Simulation summary

When the AuCdSb(1 1 0) surface [F-43m] is calculated with r²SCAN, the surface energy is 0.55 J/m2.
When the (011) surface of Ti5Sb3 [Pnma] is calculated with r²SCAN+rVV10, the surface energy is 1.27 J/m2.
We ran r²SCAN on the H2OSr(2 1 1) surface [P4/nmm] and found that its surface energy is 0.50 J/m2.
When the (101) surface of Zr3TiO8 [P-1] is calculated with r²SCAN, the surface energy is 1.25 J/m2.
We ran r²SCAN on the (130) surface of Zr3Si [P42/n] and found that its surface energy is 1.99 J/m2.
When the Ag8Ge4Hg3O16W(1 -1 0) surface [P1] is calculated with r²SCAN, the surface energy is 0.09 J/m2.
When the Hg(C5H3N6)2·2H2O(1 0 -1) surface [P21/c] is calculated with r²SCAN+rVV10, the surface energy is 0.28 J/m2.
When the GaMn5(1 1 -2) surface [C2/m] is calculated with r²SCAN, the surface energy is 1.66 J/m2.